Simulation summary

film of Li (110) on W2C (101) by r2SCAN+rVV10 => work of separation 2.57 J/m², work of adhesion (at most twice the metal's surface energy) 1.10 J/m², contact angle 0 degrees, spacing 1.65 Å
InAs (100) [F-43m] grown on HgI2 (001) [P42/nmc] by r2SCAN+rVV10 => work of separation 0.34 J/m², shortest distance across 3.34 Å, interface dipole 0.41 eV
TiW (111) [Fd-3m] [bcc (111)] grown on Ta2GaC (0001) [P63/mmc] by r2SCAN+rVV10 => work of separation 5.07 J/m², shortest distance across 2.52 Å, contact potential -0.58 eV
P-62m Pd2Si(11-21) on Cmcm ZrSi2(010) by r2SCAN+rVV10 => work of separation 2.90 J/m², shortest distance across 2.42 Å, contact potential 0.94 eV